Calculated properties

Calculations on the (010) facet of Au2LiKS2 [Amm2, #38] (14.7 Å thick film) with DFT (r2SCAN) (remark: doubtful: the cells may differ in a second way, such as a distortion that only some of them made, so their differences needn't come from the stated change) yield an electron affinity of 2.87 eV.
With DFT (r2SCAN), we obtain for a sheet of Ge4TeSe3 (remark: doubtful: it relaxed to a cell whose proportions differ from the given one's by over 8%) an electron affinity of 3.24 eV.
Calculations on the (111) facet of vacancy-ordered double perovskite cesium hexabromostannate (6.2 Å thick film) with DFT (r2SCAN) yield an electron affinity of 4.33 eV.
With DFT-PBEsol, we obtain for the (010) facet of AlBN2 [Cm, #8] (5.4 Å thick film) an electron affinity of 2.96 eV.
In experiments on TiO2 (rutile, P42/mnm), the electron affinity is 3.9 eV (approximate). With DFT (LDA), we obtain for the (100) facet of rutile titanium dioxide (11.6 Å thick film) an electron affinity of 5.96 eV.
With DFT-PBEsol, we obtain for the (11-20) surface of ZnSiCS [R3m] (6.6 Å film) an electron affinity of 3.90 eV.
With DFT (LDA), we obtain for the (11-20) facet of PbMgSSe [R3m, #160] (6.1 Å thick film) an electron affinity of 4.15 eV.
With DFT-PBE, we obtain for the (10-10) facet of 4H-silicon carbide (H-passivated thin film, t = 5.3 Å) an electron affinity of 1.95 eV.
With DFT-PBE, we obtain for the (11-20) facet of ordered InP0.5As0.5 [P3m1, #156] (6.4 Å thick film) an electron affinity of 4.16 eV.
With HSE06@PBE, we obtain for the (100) facet of Zn3O2S [Imm2, #44] (3.5 Å thick film) an electron affinity of 3.46 eV.
Calculations on a sheet of Ga2In4Se5S [Cm, #8] (2-layer stack) with HSE06@PBE (remark: doubtful) yield an electron affinity of 4.24 eV.
Calculations on a sheet of W4S3O5 with DFT-PBE (remark: doubtful) yield an electron affinity of 3.77 eV.
Calculations on the (010) surface of YTaO4 [P21/c] (9.9 Å film) with DFT-PBEsol yield an electron affinity of 3.77 eV.
Calculations on the (001) facet of BiAsO4 (bismuth arsenate) [I4_1/a, #88] (5.8 Å thick film) with LAK yield an electron affinity of 4.25 eV.
With DFT-PBE, we obtain for the (11-20) facet of ordered Si0.5Ge0.5 [R-3m, #166] (H-passivated thin film, t = 7.9 Å) an electron affinity of 3.50 eV.
Calculations on a sheet of ordered GaTe0.5Se0.5 [R3m, #160] (3-layer stack) with DFT (LDA) (remark: doubtful) yield an electron affinity of 4.24 eV.